{"formula": "MgZrPdCu", "sg": "F-43m", "xc": "EAM (force field)", "Voigt–Reuss–Hill shear modulus [GPa]": 34.85, "Young's modulus E in the Hill approximation [GPa]": 94.91, "C11 [GPa]": 134.1, "C12 [GPa]": 104.6, "C44 [GPa]": 61.22, "ν_VRH": 0.362}
{"formula": "MgPd2", "sg": "Pnma", "case": "(100) surface plane, slab thickness = 10.9 Å", "xc": "LDA", "remark": "doubtful", "workfunction [eV]": 4.48}
{"formula": "MgLaAgSi2", "sg": "I-4m2", "case": "neutral Ag-on-La antisite defect, 25-atom host supercell", "xc": "HSEsol", "DOS within ~0.4 eV of EF [states/eV per atom]": 0.251}
{"formula": "CaTi2O4", "sg": "Cmcm", "xc": "GFN1-xTB (tight binding)", "DOS within ~0.4 eV of EF [states/eV per atom]": 0.848}
{"formula": "AgGaBr2I2", "sg": "P1", "case": "neutral He at an interstitial site, 30-atom cell, chemical potentials of the pure elements", "xc": "r²SCAN", "E_f [eV]": 0.18}
{"formula": "Nb5Sn", "sg": "Cmmm", "case": "(100) surface, 4.6 Å film", "xc": "r²SCAN", "workfunction [eV]": 4.46}
{"formula": "BaPdCl4", "sg": "Pbcn", "case": "(010) surface, 12.4 Å film", "xc": "r²SCAN", "surface energy [J/m²]": 0.25}
{"formula": "GeP", "case": "As substituting for P in a sheet, 1 in 18", "xc": "HSEsol", "calculated largest Eg near the Fermi energy [eV]": 1.912, "calculated HOMO-LUMO gap [eV]": 1.912}
{"formula": "Rb2ZnTe2", "sg": "Ibam", "case": "Te-site P, 1/12 substitution", "xc": "HSE06", "unit-cell edge length a [angstrom]": 7.582, "length of lattice vector b [angstrom]": 14.62, "c [angstrom]": 7.041, "average distance from the dopant site to its 2 nearest neighbors [angstrom]": 2.412, "volumetric strain based on volume per atom [%]": -1.284}
{"formula": "In6GaAs7", "sg": "Cm", "case": "As-site Se (site 3 of 7), 1/21 substitution", "xc": "r²SCAN", "remark": "doubtful", "substitutional energy [eV]": -0.18}
{"formula": "SrCu4As2", "sg": "P42/mnm", "case": "neutral As self-interstitial, 28-atom host supercell", "xc": "r²SCAN+SOC", "DOS within ~0.4 eV of EF [states/eV per atom]": 0.262}
{"formula": "In8P3AsSb4", "sg": "Pm", "case": "neutral missing In atom (site 7 of 8), 32-atom host supercell", "xc": "r²SCAN", "calculated HOMO-LUMO gap [eV]": 0.000}
{"formula": "MoCr", "sg": "Fd-3m", "case": "(311) surface plane, slab thickness = 7.2 Å", "xc": "r²SCAN", "mean nearest-neighbour distance [angstrom]": 2.433, "slab thickness d between the centres of the outermost atoms [angstrom]": 6.272, "shortest interatomic distance [angstrom]": 2.348}
{"formula": "IrPdGe2", "sg": "Pmn21", "case": "(100) surface, 3.6 Å film", "xc": "HSE06", "remark": "doubtful: it includes the strain energy of another functional's geometry", "surface energy [J/m²]": 1.26}
{"formula": "Na3GaI4", "sg": "I4/mmm", "xc": "WC", "remark": "doubtful: it includes the strain energy of another functional's geometry", "formation energy [eV/atom]": -1.29}
{"formula": "Zr2IrPt3Si4", "sg": "P-4m2", "case": "neutral Si self-interstitial, 40-atom host supercell", "xc": "r²SCAN-L", "DOS within ~0.4 eV of EF [states/eV per atom]": 0.298}